DFT results

Q: What does ωB97M-V/SMD//B3LYP-D4 give for the third transition state for cleavage of the Ta–O bond in the Ta2O5 cluster model TaO(OH)2-OTaO(OH)2 by HF2⁻ in aqueous solution (4 further explicit waters, etchant at 1 mol/L, a path on which the metal first binds the new group; at this point: 2 H transfers)?
A: The Ta-O Wiberg bond order (bond to the leaving group) is 0.67, the intrinsic atomic orbital charge on the central Ta is 1.96 e and the intrinsic atomic orbital charge on the leaving O is -0.85 e.